Computed values

rVV10 gives a 2D form of monoclinic PtTa2Se6 (C2/m) (1 layer) a density of states within about 0.2 eV of the Fermi energy of 0.161 states/eV per atom. DFT (LDA) gives a slab cut parallel to the (010) plane of CrPt5 (about 12 Å thick, with Au for the outermost Pt) a density of states within about 0.2 eV of the Fermi energy of 0.971 states/eV per atom, a near-E_F spin polarization of 49.70 % and a highest spin magnetic moment among all atomic sites of 2.795 Bohr magnetons. r2SCAN+SOC predicts that Y5SiSe4 (I4/m) has a density of states within about 0.2 eV of the Fermi energy of 0.404 states/eV per atom. r2SCAN+rVV10 gives the (11-20) surface of NaNiO6I (P312) (9.9 Å film) a calculated band gap of 0.90 eV. DFT (r2SCAN) predicts that a substitutional Mn impurity at the Zn site (site 1 of 2) in rhombohedral Cd2Zn3O5 (R-3m) (1 in 12) has a length of lattice vector a of 3.135 angstrom, a c of 38.93 angstrom, an average distance from the dopant site to its 6 nearest neighbors of 2.175 angstrom and a relative change in volume per atom of 0.585 %. hybrid DFT (HSE06) predicts that a slab cut parallel to the (001) plane of CeTeCl (about 8 Å thick, with O for the outermost Te) has an ionization potential (IP) of 4.93 eV. DD-RSH-CAM gives a substitutional C impurity at the O site (next to 3 Al) in orthorhombic MgAl2O4 (Cmcm) (6.25% C) (remark: doubtful) a calculated largest energy gap near the Fermi level of 3.872 eV. r2SCAN+rVV10+SOC predicts that tetragonal V3Rh2Pt (P4/mmm) has a V/N of 13.5 Å3/atom.